Simulation summary

Calculations on an O atom (bonded to 3 In and 1 Zn at 2.11 to 2.23 Å) in amorphous In-Ga-Zn-O (In:Ga:Zn = 3:1:1) (quenched sample no. 4, free of defects) with HSE06 on r2SCAN geometries (remark: such values missed their lab check; a learned potential made the glass) yield a ¹⁷O quadrupolar coupling constant C_Q of 2.49 MHz.
Calculations on the gas-phase dissociation Si(CH2Ph)Cl3⁺ → SiCl3⁺ + CH2Ph with ωB97M-V//ωB97X-D3(BJ) (remark: not checked against measurements) yield a 0 K dissociation energy of 2.68 eV.
Calculations on an isolated neutral Kr–Sb atom pair (head-on approach along the lowest potential curve found, at the stated c.m. energy) with scalar-relativistic r2SCAN (remark: not checked against measurements) yield a closest-approach distance at 1 eV of 2.755 Å, a closest-approach distance at 3 eV of 2.267 Å, a closest-approach distance at 10 eV of 1.861 Å, a closest-approach distance at 30 eV of 1.547 Å, a closest-approach distance at 100 eV of 1.212 Å and a closest-approach distance at 300 eV of 0.936 Å.
Calculations on a free-standing Hf0.5Zr0.5O2 slab (parent phase: polar orthorhombic Pca21, orientation: (001), cation layers: 2) (polar along c, Hf and Zr ordered in alternate layers, after adsorption of 2 H2O on each face of the 26 Å² cell) with r2SCAN+rVV10 (remark: not checked against measurements; it may have no barrier to the lower form; only metastable) yield a cation layer 1–2 spacing (numbering from the +P face) of 2.603 Å.
Calculations on Si migration by the vacancy mechanism in TiN (Fm-3m) (on N's site, paired with a vacancy of N, rich limits set by the pure elements or spontaneous vacancies, ignoring other compounds) with optB86b-vdW on r2SCAN geometries (remark: the same calculation in r2SCAN missed its lab check; diffusion in real samples may be far faster) yield an activation energy of diffusion with equilibrium vacancies, Ti-rich of 2.58 eV and an activation energy of diffusion with equilibrium vacancies, N-rich of 5.09 eV.
Calculations on V_Zr-V_Al divacancy in Zr-Al compound ZrAl (No. 63) with r2SCAN (remark: not checked against measurements; a lower path may exist; uses lower magnetic states in which it wasn't relaxed) yield an activation volume of migration along the b axis of 4.3 Å³, a Vineyard attempt frequency along b of 1.8 THz and a magnitude of the imaginary frequency at the saddle point along b of 1.7 THz.
With rev-vdW-DF2, we obtain for MoO2 adsorbed on Mo(110) precovered with 16.9 Si per nm² (1.12 nm² cell) (remark: this method missed its lab check on clean surfaces; an adsorbed state may be short-lived) a ΔΔE_ads vs. clean surface (positive = weaker binding) of 1.53 eV.
Calculations on an Al–vacancy defect pair (Al_Ga–V_Ga) in indium gallium zinc oxide InGaZnO4 (No. 10) (Ga and Zn ordered in rows, charge -2, spin 1/2, about Cs symmetry, nucleus: O with 1 Al at 1.81 Å and 2 Zn at 1.90 Å, 2.57 Å from the atom with the most spin) with HSE06 yield a principal component of A(¹⁷O) with the smallest absolute value of -5.43 MHz, a principal component of A(¹⁷O) with the second-largest magnitude of -5.60 MHz, a ¹⁷O principal hyperfine coupling constant (largest in magnitude) of -77.3 MHz and a core-polarisation term of the isotropic ¹⁷O HFCC of 20.2 MHz.
With r2SCAN+rVV10, we obtain for the reaction EtSH → SEt* + H* (by S-H scission, opening one of the surface's Si-N bonds; EtSH = ethanethiol) on NH2/NH-terminated amorphous Si3N4 (4.3 NH2/nm², 4.3 NH/nm²) (supercell area of 1.16 nm²) (remark: this method missed its lab check on barriers; its edge-sharing tetrahedra may be unusually reactive; one patch of a glass that a learned potential made; the slab has a lower form) a transition-state energy relative to the adsorbed state of 0.73 eV and a ΔETS (vs. separated reactants) of 0.07 eV.
With B2GP-PLYP-D3(BJ)//ωB97X-D3(BJ), we obtain for the gas-phase dissociation SbPhCl2 → SbCl2 + Ph (remark: not checked against measurements) a bond strength (BDE, 0 K) of 3.01 eV.
Calculations on gaseous MoCpF2⁻ (triplet, anion of: (cyclopentadienyl)difluoromolybdenum) with r2SCAN-D4//ωB97X-D3(BJ) yield a singlet–triplet electronic energy gap (ES − ET) of 0.30 eV and an electronic energy difference E(quintet) − E(triplet) of 0.48 eV.
With rev-vdW-DF2, we obtain for the reaction HCOOH* → HCOO* + H* on Rh(211) (remark: not checked against measurements) a ΔE_rxn (species adsorbed separately) of -0.83 eV.
Calculations on SiH4 adsorbed on bare CoSi2(111), ending in a Si-Co-Si trilayer (coverage 0.91 per nm², intact) with rev-vdW-DF2 (remark: not checked against measurements; at best metastable, as a reacted form is lower in r2SCAN+rVV10) yield an adsorption energy (negative if bound) of -0.20 eV.
Calculations on the reaction SiH2SiH2* → 2 SiH2* on Si-terminated Mo3Si(110) with optB88-vdW//rev-vdW-DF2 (remark: the same calculation in rev-vdW-DF2 missed its lab check; a lower path, on which other bonds change too, may exist) yield a transition-state energy relative to the adsorbed reactant of 0.63 eV.
With ωB97M-V/SMD//B3LYP-D4 with 12 explicit outer waters, we obtain for the [In(C5H5N)(H2O)5]³⁺ complex in water (octahedral, singlet, ligand bound by 1 ring N; ligand, in any protonation state: pyridine) a net IAO charge on the outer-sphere waters of 0.87 e.
Calculations on gaseous Te(CF3)Cl (name: chloro(trifluoromethyl)tellurium) with ωB97M-V without VV10//ωB97X-D3(BJ) (remark: not checked against measurements) yield an α_iso (static, electronic) of 10.3 Å³.